DFT results

Calculations on the vapor-phase conversion of RhCl(PF3)2 and N2O to RhOCl(PF3)2 and N2 via oxygen transfer with ωB97X-D3(BJ) (remark: a species has a lower, rearranged form) yield a reaction entropy at 298 K and 1 bar of 13.7 J/(mol K) and a zero-point contribution to the reaction enthalpy of -10.9 kJ/mol. Calculations on the gas-phase protolysis Pt(CH3)3Cp + PH3 → Pt(CH3)2(PH2)Cp + CH4 with ωB97X-D3(BJ) yield a reaction entropy at 298 K and 1 bar of -19.7 J/(mol K) and a zero-point contribution to the reaction enthalpy of 6.6 kJ/mol. Calculations on the gas-phase proton-transfer reaction WOCl4 + CH3SH → WO(CH3S)Cl3 + HCl with ωB97X-D3(BJ) yield a reaction entropy at 298 K and 1 bar of -14.6 J/(mol K) and a zero-point contribution to the reaction enthalpy of -3.8 kJ/mol. Calculations on the gas-phase ligand exchange Mo(CH3)3F3 + Al(CH3)3 → Mo(CH3)4F2 + Al(CH3)2F with ωB97X-D3(BJ) yield a reaction entropy at 298 K and 1 bar of -6.0 J/(mol K) and a zero-point contribution to the reaction enthalpy of 4.9 kJ/mol. With ωB97X-D3(BJ), we obtain for the gas-phase proton-transfer reaction HfCl3F + HCl → HfCl4 + HF a reaction entropy at 298 K and 1 bar of -15.2 J/(mol K) and a zero-point contribution to the reaction enthalpy of 4.5 kJ/mol. Calculations on the gas-phase reaction of RhCl(PF3) with GeH4 giving the oxidative-addition product RhH(GeH3)Cl(PF3) with ωB97X-D3(BJ) yield a reaction entropy at 298 K and 1 bar of -147.3 J/(mol K) and a zero-point contribution to the reaction enthalpy of 7.9 kJ/mol. With ωB97X-D3(BJ), we obtain for the gas-phase oxidative addition Ru(CH2CHCHCH2)(CO)2 + CH4 → RuH(CH2CHCHCH2)(CH3)(CO)2 (remark: a species has a lower, rearranged form; the path may end in a higher isomer of the product) a reaction entropy at 298 K and 1 bar of -149.0 J/(mol K) and a zero-point contribution to the reaction enthalpy of 1.7 kJ/mol. With ωB97X-D3(BJ), we obtain for the gas-phase proton-transfer reaction TaH3Cl2 + H2 → TaH4Cl + HCl a reaction entropy at 298 K and 1 bar of 30.2 J/(mol K) and a zero-point contribution to the reaction enthalpy of -0.6 kJ/mol.